Simulation summary

PBE0-D3(BJ)//ωB97X-D3(BJ) run on WF5(SH) → WF4(SH) + F (gas phase) (remark: not checked against measurements) finished: bond dissociation energy at 0 K = 4.10 eV
r²SCAN molecular dynamics run on H-terminated Si0.5Ge0.5(100)-(2×1) (one H per dimer atom) after addition of 4.9 HCl per nm², recoil ejection of GeH2 from the surface, kick along the outward normal to the group GeH2 as a whole, which has 1 Ge-Si and 1 Ge-Ge bonds to the surface and whose Ge lies 3.36 Å below the highest atom, 1.22 nm² cell at 0 K, one trajectory after a recoil of 5.831 eV finished: kinetic energy of the GeH2 along the normal (at 241.94 fs) = 0.25 eV, kinetic energy of the GeH2 along the normal (at 303.91 fs) = 0.22 eV, kinetic energy of the GeH2 along the normal (at 371.77 fs) = 0.20 eV, kinetic energy of the GeH2 along the normal (at 445.34 fs) = 0.18 eV, kinetic energy of the GeH2 along the normal (at 515.44 fs) = 0.18 eV
LDA run on uncharged 180° domain wall in a CuInP2S6-type monolayer of CuInP2S6, started between two rows of mobile ions, two walls per 4 cells (remark: not checked against measurements; the wall may be at a saddle, and functionals differ widely) finished: wall energy (negative if stripes are preferred) = -3.04 meV/Å, wall width (from the steepest gradient between rows) = 5.2 Å, peak polar displacement between the walls as a share of the uniform layer's = 1.01
r2SCAN run on an extra Cu atom in amorphous Ta39Al14N47, relaxed from the largest voids, mean over sites (remark: this method missed its lab check; a learned potential made the glass; single hops understate the barrier to diffusion) finished: barrier of the easiest single hop = 1.15 eV, solution energy at the easiest hop's saddle (against bulk Cu) = 2.61 eV
ωB97M-V//ωB97X-D3(BJ) run on gaseous Ru(EtCp)(CO)2⁻, anion of: dicarbonyl(ethylcyclopentadienyl)ruthenium finished: ground-state spin multiplicity = 1
r2SCAN run on Si substituting for C close to the interface of SiO2 with the polar 4H-SiC surfaces, SiO2/4H-SiC(000-1) (C face) interface 2, site in the 4H-SiC 0.4 Å from the interface, 4 Si neighbours (remark: one site in one model; includes a wider rearrangement of the stack; the same calculation in HSE06 missed its lab check) finished: effective correlation energy U (charge +1) = 1.65 eV
r²SCAN+rVV10 run on α-cristobalite SiO2(101) surface with 4.9 single silanol groups per nm², C atom (in C4H11O2Si; bonded to 2 H and 2 C) of the adsorbed product of the step O-Si(nPr)(OMe)2* + H2O → O-Si(nPr)(OH)(OMe)* + MeOH (earlier: Si(nPr)(OMe)3 binds at O-H and loses OMe as MeOH), θ = 0.61 nm⁻² (remark: the product may have lower forms) finished: bond length C-H = 1.09 Å, shortest bond length C-C = 1.52 Å, longest bond length C-C = 1.54 Å, height above the adsorbate-free surface's top heavy atom = 1.8 Å
LDA on r²SCAN+rVV10 geometries run on O vacancy at the 180° domain wall on (010) in polar orthorhombic (Pca2₁) Hf0.5Zr0.5O2, with the tetragonal pattern reversed and the polar layers in register, which is locally Pbca, cations ordered in planes that alternate along c, charge +2, defect at (0.25, 0.25, 0.25) of the non-polar parent's cell, 4-fold O site, one defect per 53 Å² of wall (remark: not checked against measurements; uncorrected for its images' field, which can attract the wall) finished: binding energy to the wall (positive if they attract) = -0.002 eV, size of its energy difference between the two domains = 0.077 eV